With r2SCAN on r2SCAN+rVV10 geometries, we obtain for the adsorbed product of the step ZnEt2 → ZnEt* + Et* on bare Ru(0001) (coverage 0.99 per nm²) (remark: the product may have lower forms) a work function after adsorption of 4.60 eV.

With HISS + one-dimensional multiphonon theory with HSE06 coupling, we obtain for rhenium incorporated on the zirconium sublattice in monoclinic ZrO2 (space group P21/c) (overall spin moment 2 μB when the defect charge is -1, 1 μB when it is -2, metastable arrangement when it is -1) (remark: one charge is never the lowest (negative U); the spin is unsure; a lower electronic state was found; the carrier changes its orbital on the way; from an extrapolated curve; such values missed their lab check badly, and real capture can be far faster) a direct MPE electron capture cross section at 300 K (initial charge -1) of 8.9e-20 cm².

With r²SCAN, we obtain for Ti at the coincidence interface of Ru(0001) with Al-terminated α-Al2O3(0001) (most stable site, one solute atom per 0.76 nm², matched at 3:1 surface cells, rotated by 30°, Al2O3 strained by -1.6% and -1.6%) (remark: an idealized interface, with no sites tried inside the Al2O3) a shortest Ti-O distance from the solute of 2.11 Å, a shortest Ti-Ru distance from the solute of 2.64 Å, a shortest Ti-Al distance from the solute of 2.66 Å and a V_Voronoi of the Ti solute of 13.4 Å3.

With r2SCAN+rVV10, we obtain for trimethylamine adsorbed on bare TiN(100) (1.16 nm² cell) (remark: not checked against measurements) a molecular adsorption energy (negative if bound) of -1.12 eV.